{"compound": "freestanding (100)-oriented cubic Fm-3m ZrO2 thin film with a thickness of 6 cation layers", "system": "after adsorption of 2 H2O per 26 Å² on each of the two surfaces", "method": "PBEsol on r²SCAN+rVV10 geometries", "remark": "not checked against measurements; the film left that phase as it relaxed, and what it became depends on the search", "excess energy per surface area (mean of both faces, relative to the crystal and free H2O at 0 K) [J/m²]": -0.501, "energy relative to the bulk monoclinic (P21/c) phase and free H2O at 0 K [meV per cation]": 8.7}